Computed values

When the (112̄0) surface of Zr₃N (zirconium nitride) (space group R3̄c) (14.0 Å thick) is calculated with r²SCAN, the workfunction is 3.07 eV.

We ran PET-OMAD-S (machine-learned potential) on a neutral Ga vacancy (next to 1 Ga and 1 Pd) in Sr3PdGa3 (space group P-1) (28-atom cell, from the pure elements) and found that its formation energy is 1.07 eV.

When the (010) surface of Y5ScN6 (space group C2/m) (15.3 Å film) is calculated with HISS, the calculated electronic band gap is 1.49 eV.

When a neutral missing Al atom (site 3 of 3) in intermetallic La₂Pt₃Al₄Sn (space group P4̄m2) (30-atom cell, μ_i = μ_i(pure element)) is calculated with optPBE-vdW (remark: doubtful: it includes the strain energy of another functional's geometry), the formation energy is 0.76 eV.

When a substitutional S impurity at the O site (site 1 of 3) in strontium orthostannate (space group P4₂/ncm) (substitution level 1/16) is calculated with GGA-PBEsol, the energy of substitution is 3.61 eV.

When KAgSe (potassium silver selenide) (space group P4/nmm) is calculated with PET-MAD-S 1.6 (machine-learned potential), the K_0 is 29 GPa.

When neutral F in an interstitial position in IrCoPbO₆ (iridium cobalt lead oxide) (space group P312) (periodic cell with 27 atoms) is calculated with r²SCAN, the maximum host-atom displacement Δr_max is 0.193 Å.

When Sr substituting for Rb in RbKCa2Sb2 (space group P4mm) (1 in 4) is calculated with GGA-PBEsol (remark: doubtful), the energy of substitution is 0.33 eV.

When the (110) surface of intermetallic Sc₄CoCu₃ (space group P4/mmm) (4.5 Å thick) is calculated with r²SCAN (remark: doubtful), the surface energy σ is 1.43 J/m2.

When the (100) surface of Mg2LaPd2 (space group I4/mmm) (10.3 Å film) is calculated with vdW-DF3-opt2 (remark: doubtful), the density of states within about 0.2 eV of the Fermi energy is 0.478 states/eV per atom.

When a neutral Sb-on-B antisite (next to 3 P and 1 Sb) in GaB₂P₂Sb (space group P3m1) (periodic cell with 24 atoms) is calculated with r²SCAN, the calculated HOMO-LUMO gap is 0.000 eV.

We ran optB88-vdW on the (010) surface of lithium ozonide (space group Imm2) (9.9 Å thick) and found that its workfunction is 6.70 eV.

When the (10-10) surface of CoAl5 (space group P-3m1) (7.3 Å film) is calculated with GGA-PBEsol, the net spin moment is 0.05 μB per atom.

When the (100) surface of intermetallic VWRu (space group P4/nmm) (6.1 Å thick) is calculated with optB88-vdW (remark: doubtful: it includes the strain energy of another functional's geometry), the surface energy σ is 3.28 J/m2.

When BaCoSi (barium cobalt silicide) (space group P4/nmm) is calculated with AM05, the density of states within about 0.4 eV of the Fermi energy is 0.730 states/eV per atom and the max. atomic spin moment m_s is 0.001 μ_B.

When a neutral Sn self-interstitial in ZnSnSi₂O₇ (space group C2/c) (periodic cell with 44 atoms) is calculated with GGA-PBEsol (remark: doubtful), the calculated widest band gap in the vicinity of the Fermi level is 1.430 eV.

When a substitutional Pd impurity at the Ta site in tantalum pentoxide (space group Cmmm) (25% Pd doping) is calculated with r²SCAN, the lattice parameter a is 3.870 Å, the b-axis length is 12.82 Å, the length of lattice vector c is 3.832 Å, the average of the 6 shortest interatomic distances from the doping site is 1.959 Å and the lattice volume change on a per-atom basis is -1.493 %.

We ran GGA-PBEsol on TiCo2Ge (space group Fm-3m) and found that its average volume per atom is 12.0 Å3/atom.

We ran MACE-MPA-0 (machine-learned potential) on the (100) surface of intermetallic NiCu₅ (space group C2/m) (3.8 Å thick) and found that its surface energy σ is 1.56 J/m2.

When the (100) surface of intermetallic TiCoPtGa (space group I4̄m2) (9.6 Å thick) is calculated with r²SCAN, the workfunction is 4.32 eV.

We ran GGA-PBEsol on the (110) surface of Sc₃PdO (scandium palladium oxide) (space group Cmcm) (12.7 Å thick) and found that its surface energy σ is 1.48 J/m2.

We ran HSE on the (001) surface of PtCuAl4 (space group C2/m) (21.1 Å film) (remark: doubtful: it includes the strain energy of another functional's geometry) and found that its surface energy σ is 1.87 J/m2.

When intermetallic TiNb₂Mo₃ (space group Cmm2) is calculated with HSE (remark: doubtful: it includes the strain energy of another functional's geometry), the enthalpy of formation is -0.01 eV per atom.

We ran r²SCAN on MnVB₆ (manganese vanadium boride) (space group Cm) and found that its calculated density is 4.709 g/cm^3, its average distance from each atom to its closest neighbor is 1.820 Å, its lattice parameter a is 7.446 Å, its b-axis length is 2.957 Å, its length of lattice vector c is 5.843 Å and its angle β between the conventional lattice vectors a and c is 110.6 °.